First-principles data

When the reaction Al(EtCp)(CH3)2* → Al(EtCp)(CH3)* + CH3* on Al-terminated Ni2Al3(10-11) is calculated with rev-vdW-DF2 (remark: this method missed its lab check; the saddle has no imaginary mode on a rigid slab; the saddle is mainly another motion than the bond's breaking; further bonds break past the saddle), the energy of the transition state relative to the gas-phase reactant is -1.81 eV.
When an In atom (with a share of the trapped electrons; neighbours O at 2.09, 2.14 and 2.15 Å; nearest metal Ga at 2.60 Å; 1.66 Å from the defect) at an O vacancy with one H 2.1 Å away (charge -1; as H on metal; the missing O was bonded to 3 Ga; the metals nearest to the vacant site are Ga at 1.7 Å, In at 1.7 Å, Ga at 2.7 Å, Ga at 3.3 Å and Ga at 3.4 Å) in amorphous indium gallium oxide with an atomic In:Ga ratio of 1:1 is calculated with LAK ΔSCF on r2SCAN geometries (remark: not checked against measurements; a learned potential made the glass; metals trap two of the electrons, and in HSE06 such forms are almost never as stable as charge +1; includes a lasting rearrangement of the glass; without the cell's charged background, about 0.2 eV higher per unit of positive charge), the core-level In 3d binding-energy shift (relative to its element's mean in the defect-free film) is 0.19 eV.
We ran rev-vdW-DF2 on the reaction AlH3(N(CH3)3)* → AlH2(N(CH3)3)* + H* on Al-terminated γ-TiAl(110) precovered with 6.6 I per nm² (in-plane cell area 1.37 nm²) (remark: this method missed its lab check on clean surfaces' barriers; the surface itself rearranges; the layer rearranges into a higher form than its reference, and a lower one may exist; may include a further rebuilding of the surface; no saddle was found on the path; it binds differently on the clean surface) and found that its energy of the proposed path's top less that on the clean surface, both relative to the gas is 0.72 eV.
When the band of the C-C stretch of CH3 bonded to C (mixed with the rock of CH3 bonded to C; bend of CH bonded to two C and Ru; the lower in wavenumber of 2 such; one mode per cell) at the reacting site after the step O-H* + Ru(EtCp)(dmpd) → O-Ru(EtCp)* + Hdmpd (dmpd = 2,4-dimethylpentadienyl) on hydroxylated monoclinic HfO2(-111), with 2.3 terminal OH and 2.3 bridging OH per nm² (1.3 nm² cell) is calculated with PBEsol (remark: such values missed their lab check in r2SCAN+rVV10; the product may have lower forms), the harmonic wavenumber is 964 cm-1.
We ran RPBE on r2SCAN geometries on niobium diffusion via vacancies in copper dialuminide (CuAl2) (I4/mcm, no. 140) (substitutional on the Al site, paired with V_Al) (remark: not checked against measurements) and found that its solute-vacancy binding energy (positive if they attract) is 0.81 eV.
We ran HSE06+D3(BJ)//r2SCAN+rVV10 on a single Pd atom adsorbed on monolayer 1T-PtS2 (remark: the same calculation in r2SCAN+rVV10 missed its lab check on metal adatoms) and found that its adsorption energy from the free atom (negative if bound) is -2.223 eV.
We ran HSE06 on r2SCAN geometries on an O atom (bonded to 2 Ga and 1 Zn; 3.07 Å from the defect) at interstitial H (charge +1; as a hydroxyl; nearest metals Ga at 2.3 Å, Ga at 2.4 Å, Ga at 2.6 Å, Zn at 2.6 Å and Zn at 3.0 Å) in amorphous Ga-Zn oxide (Ga:Zn = 2:1) (remark: such values missed their lab check; a learned potential made the glass) and found that its quadrupole coupling C_Q of ¹⁷O is 5.68 MHz.
When a Zn atom (bonded to 4 O; 3.87 Å from the defect) at an O vacancy holding two H (charge +2; as one H on metal and a hydroxyl; the missing O was bonded to 1 In and 3 Zn; nearest metals Zn at 1.7 Å, In at 1.9 Å, Zn at 2.2 Å, Zn at 2.7 Å and In at 3.3 Å) in amorphous indium zinc oxide with an atomic In:Zn ratio of 1:2 is calculated with r2SCAN (remark: not checked against measurements; a learned potential made the glass; without the cell's charged background, about 0.2 eV higher per unit of positive charge; with the core hole its sign may differ), the initial-state Zn 1s binding-energy shift (relative to its element's mean in the defect-free film) is -0.20 eV and the initial-state Zn 1s binding-energy shift (relative to the same atom without the defect) is 0.08 eV.
When Zr(NMe2)4 adsorbed on a free monolayer of WS2 (molecular adsorbate, areal density 0.72 nm⁻²) is calculated with r2SCAN+rVV10 (remark: not checked against measurements), the adsorption energy (negative if bound) is -0.80 eV.
We ran optB88-vdW//rev-vdW-DF2 on TaBr5* → TaBr4* + Br* on I-precovered, Si-terminated TaSi2(10-12) (6.5 I/nm²) (in-plane cell area 1.53 nm²) (remark: the same calculation in rev-vdW-DF2 missed its lab check on clean surfaces' barriers; the surface itself rearranges; the layer rearranges into a higher form than its reference, and a lower one may exist; the search may have missed a lower arrangement of the layer; the clean surface was searched harder than the layer; only an estimate, as no saddle converged; it binds differently on the clean surface) and found that its energy of the transition state less that on the clean surface, both relative to the gas is 2.72 eV.
When a single F adatom on Ag(110) is calculated with PBEsol (remark: the same calculation in r2SCAN+rVV10 missed its lab check on barriers), the hopping diffusion barrier in the easiest direction is 0.095 eV.
When an O atom (bonded to 1 Ga and 3 Zn; 2.82 Å from the defect) at interstitial H (charge -1; as H on metal; nearest metals Zn at 1.6 Å, Zn at 2.0 Å, Zn at 3.2 Å, Ga at 3.2 Å and Zn at 3.5 Å) in amorphous gallium zinc oxide with an atomic Ga:Zn ratio of 1:1 is calculated with r2SCAN (remark: such values missed their lab check; a learned potential made the glass; usually not the lowest form at this charge), the quadrupole coupling C_Q of ¹⁷O is -3.94 MHz and the field-gradient asymmetry η is 0.39.